Calculated properties

DFT (r2SCAN) predicts that an O atom (bonded to 2 In and 1 Ga; 2.98 Å from the defect) at interstitial H (charge -1; as H on metal; nearest metals Ga at 1.6 Å, Ga at 2.9 Å, Ga at 3.1 Å, In at 3.2 Å and In at 3.2 Å) in amorphous phase of In-Ga-Zn-O with 1:4:1 cation stoichiometry (remark: such values missed their lab check; a learned potential made the glass; usually not the lowest form at this charge; includes a lasting rearrangement of the glass) has a ¹⁷O NMR quadrupolar coupling parameter C_Q of -4.15 MHz and a quadrupolar asymmetry parameter η_Q of 0.86.

DFT (r2SCAN) gives a carbon atom occupying a phosphorus lattice site in zinc-blende AlP (space group F-43m, cubic) a Bader charge of the C atom in charge state -1 of -2.92 e.

HSE06+rVV10 on r2SCAN+rVV10 geometries predicts that Cu adatom on free-standing 1L 1H-MoS2 with one top-face S atom exchanged for O (remark: the same calculation in r2SCAN+rVV10 missed its lab check) has a −ΔE_ads at the most stable site, relative to the free atom of 1.40 eV, a transition-state energy relative to the isolated atom, for passage through the sheet of 2.88 eV, an energy of the most strongly bound site measured from the adatom state on the pristine sheet of -0.03 eV and an energy at the through-sheet saddle point with respect to an adatom on the defect-free sheet of 4.25 eV.

a collision-limit estimate on ωB97M-V//PBE0-D3(BJ) with Lindemann falloff gives the gas-phase reaction SiH2(CH3)2 → SiH(CH3)2 + H (remark: not checked against measurements) a log10 of the upper-bound rate coefficient in s⁻¹ (300 °C, 100 Pa N2 buffer gas) of -18.8.

hybrid DFT (HSE06) predicts that a Si vacancy near the interface of HfO2 on Si(001) (1.7 Å into the Si from interface 1, the upper (001) face of Si against HfO2, at a site bonded to 4 Si) (remark: one site in one model; includes a wider rearrangement of the stack; not converged with the cell's size; this method missed its lab check; includes rebonding) has a ΔQ between the relaxed geometries of charge states +1 and -1 of 18.9 amu^½ Å.

rev-vdW-DF2 gives dissociation of adsorbed SiHF3 into SiF3* and H* on Si-terminated C54 TiSi2(111) (remark: this method missed its lab check; DFT didn't follow the whole path) an E_a,app (from the gas-phase reactant) of 0.03 eV.

r2SCAN+rVV10//rev-vdW-DF2 predicts that CH3NH(a) → CH2NH(a) + H(a) on the Si-terminated (10-12) face of NbSi2 (remark: the same calculation in rev-vdW-DF2 missed its lab check) has a barrier height from the adsorbed reactant to the transition state of 1.31 eV.

ωB97X-D3(BJ) predicts that the gas-phase proton-transfer reaction NbF5 + HCl → NbClF4 + HF has a reacting Nb-F bond length in reactant 1 of 1.87 angstrom, a MBO of the reacting Nb–F bond in reactant 1 of 0.93, a Hirshfeld charge of Nb in the first reactant of 1.16 e, a H–Cl interatomic distance for the bond undergoing reaction in the second reactant of 1.28 angstrom and a Mayer bond order of the second reactant's reacting hydrogen–chlorine bond of 0.99.

r2SCAN+rVV10 predicts that the reaction NH3(g) → NH2* + H* (dissociative adsorption; NH2 goes to the Al rest atom and H to the Al adatom) at an adatom and the nearest rest atom (bare Al and bare Al) on bare AlN(0001) with a (2×2) Al adatom reconstruction (simulation box cross-sectional area: 1.00 nm2) has a Δμ_⊥ per cell (TS minus unreacted surface, positive toward vacuum) of 0.14 e Å, a Hirshfeld atomic charge q of the N reaction center at the transition state of -0.27 e, a Hirshfeld atomic charge q of the H reaction center at the transition state of -0.03 e and a change in the cell's outward dipole (with the products adsorbed, from the surface before the step) of 0.08 e Å.

rev-vdW-DF2 predicts that the Pt2Si(0 0 1) surface (space group I4/mmm, tetragonal) (outer planes as cut: Si/Pt2/Si/Pt2 at depths of 0.0/1.5/3.0/4.5 Å, axes: 4.0 × 4.0 × 6.0 Å) (remark: not checked against measurements) has a γ_surf (at mid-range chemical potentials) of 1.80 J m⁻², a γ_surf (Si-poor limit) of 2.17 J m⁻² and a γ_surf (Si-rich limit) of 1.42 J m⁻².

PBE0-D3(BJ)/SMD//B3LYP-D4 predicts that the conversion of Si(CH3)(OSiH3)3 and H2O to CH4 and Si(OH)(OSiH3)3 in an aqueous medium (purely implicit solvation in pure water, undissociated molecules at 1 M) (remark: checked against only a few measurements) has a ΔG at 25 °C of -88.9 kJ mol⁻¹.

PBE0-D3(BJ)//ωB97X-D3(BJ) predicts that the gas-phase dissociative electron attachment e⁻ + BH2(OiPr) → BH(OiPr) + H⁻ (remark: not checked against measurements) has a thermochemical threshold at 0 K of 3.66 eV.

r2SCAN+rVV10 predicts that a free-standing (-101) slab of monoclinic (P21/c) HfO2 with 8 cation layers (with 4 adsorbed H2O per face in a 35 Å² surface unit cell) (remark: not checked against measurements; some molecules are loosely bound and turn easily; sensitive to the arrangement of H) has a vacuum-level difference ΔE_vac between the two sides (absolute value) of 0.01 eV and a shift in bulk-based ionization potential from the bare-slab value (averaged over both surfaces) of -0.94 eV.

hybrid DFT (HSE06) gives an yttrium atom occupying a beryllium lattice site in wurtzite BeO (space group P63mc, hexagonal) (remark: the host's gap may be too narrow; this method missed its lab check) a (-/0) level relative to the valence band maximum of 8.23 eV, a (-/0) level's depth below the conduction band minimum of 1.34 eV, a (2-/-) level relative to the valence band maximum of 8.54 eV, a (2-/-) level's depth below the conduction band minimum of 1.02 eV, a (3-/2-) level relative to the valence band maximum of 8.78 eV and a (3-/2-) level's depth below the conduction band minimum of 0.79 eV.

ωB97M-V/SMD//B3LYP-D4 with 12 explicit outer waters gives [ZnF2(OH)(H2O)]− in water (tetrahedral, S = 0) a summed IAO partial charge of the outer waters of -0.28 e.

ωB97M-V//ωB97X-D3(BJ) gives the gas-phase dissociation InF3(CO)⁺ (rearranged) → InF3⁺ + CO (remark: not checked against measurements) a 0 K dissociation energy of 1.71 eV.

r2SCAN ΔSCF predicts that an O atom (bonded to 3 Al at 1.77 to 2.07 Å; 1.7 Å from the defect's centre; 3.1 Å into the amorphous Al2O3 from the electrode's outer plane) at an O vacancy (3.9 Å into the amorphous Al2O3 from the electrode's outer plane) in a stack of amorphous Al2O3 between Mo(110) electrodes with 6.2 more O per nm² (remark: atoms' shifts narrowly missed their lab check; one small model of the interface; the stack has a lower, rebuilt form; includes a wider rearrangement of the stack; the shift's zero is unsure by a few tenths of an eV) has an E_B(O 1s) − ⟨E_B⟩(O 1s in defect-free amorphous Al2O3, 3–5.5 Å from the metal) of -0.09 eV.

r2SCAN+rVV10//rev-vdW-DF2 predicts that the reaction Rh(C2H4)2(acac)(g) → Rh(s) + 2 C2H4(g) + 3/2 C2H2(g) + 2 CO(g) + 2 H2(g) (acac: acetylacetonate) (remark: this method missed its lab check, putting depositions too far uphill) has an electronic energy of reaction of 7.59 eV, a thermodynamic driving force as ΔG of reaction at 200 °C, each gas at 1 bar of 2.17 eV, a thermodynamic driving force as ΔG of reaction at 300 °C, each gas at 1 bar of 1.20 eV and a thermodynamic driving force as ΔG of reaction at 400 °C, each gas at 1 bar of 0.24 eV.

DFT (r2SCAN) predicts that RuAl (space group Pm-3m, cubic) (uniaxial deformation normal to the (111) planes, Poisson effect suppressed) (remark: run without spin, though a magnetic state lies lower at the highest stress; past the first instability in r2SCAN) has a Ru-Al bond length (most elongated bond of this type) under a tensile strain of 18% of 3.046 angstrom, a Ru-Al bond length (most elongated bond of this type) under a tensile strain of 21% of 3.124 angstrom, a Ru-Al bond length (most elongated bond of this type) under a tensile strain of 24% of 3.201 angstrom, a Ru-Al bond length (most elongated bond of this type) under a tensile strain of 27% of 3.279 angstrom, a Ru-Al bond length (most elongated bond of this type) under a tensile strain of 30% of 3.356 angstrom and a Ru-Al bond length (most elongated bond of this type) under a tensile strain of 33% of 3.434 angstrom.

harmonic transition-state theory on RPBE//rev-vdW-DF2 gives the transfer of one oxygen atom from adsorbed MoO2(NH2) to the Mo/N-terminated β-Mo2N(001) surface to leave adsorbed MoO(NH2) a log10(k_f/s⁻¹) at 200 °C of 2.2, a log10(k_f/s⁻¹) at 300 °C of 4.1, a log10(k_f/s⁻¹) at 400 °C of 5.5 and a log10 of the reverse rate coefficient in s⁻¹ per surface site at 300 °C, for unit coverages of the reacting species of 8.0.

optB88-vdW//r2SCAN+rVV10 predicts that the reaction [C2F3O2]* + Ru(EtCp)2 → EtCp* + [C2F3O2]Ru(EtCp) (Ru(EtCp)2 = bis(ethylcyclopentadienyl)ruthenium) at a full inhibitor layer of CF3COOH (bound by CF3COOH + OH* → C2O2F3* + H2O; 3.4 per nm²), less one molecule per cell, on OH-terminated amorphous SiO2 (4.1 OH nm⁻²) (1.45 nm² of surface per supercell) (remark: not checked against measurements; a higher saddle may lie on the way; from a constrained structure, not a true saddle; one patch of a glass that a learned potential made; the slab has a lower form) has an energy of the transition state with respect to the separated reactants of 1.29 eV and a transition-state energy relative to the adsorbed state of 2.43 eV.

DFT (r2SCAN) predicts that interstitial H near the interface of HfO2/SiO2 on Si0.5Ge0.5(001) strained to Si (3.0 Å into the amorphous SiO2 from interface 2, the first interface of SiO2 with HfO2, bonded to 1 O at charge +1, bonded to 1 Si at charge -1) (remark: one site in one model; one charge is only metastable; a lower state of another sort isn't counted; the same calculation in HSE06 missed its lab check) has a thermodynamic charge transition level ε(+1/-1) referenced to the Si0.5Ge0.5 valence band maximum of -0.62 eV.

rev-vdW-DF2 gives CN adlayer on Si-terminated CoSi2(111) (slab area 1.12 × 10⁻¹⁴ cm² per cell) (remark: not checked against measurements; at best metastable in rev-vdW-DF2) an average formation energy per adsorbate at a coverage of 9.9 nm⁻², relative to gas-phase CH4, NH3 and H2 of 2.79 eV.

r2SCAN-D4/SMD//B3LYP-D4 with no outer waters gives the aqueous equilibrium [Au(H2O)2]⁺ + C2H8N2 ⇌ [Au(C2H9N2)(OH)]⁺ + H2O (ligand, in any protonation state: ethylenediamine) (remark: the same calculation in ωB97M-V/SMD missed its lab check; the method's mean absolute error on like measurements is 8.8 log units) a decadic logarithm of the complexation constant at 25 °C of 20.6.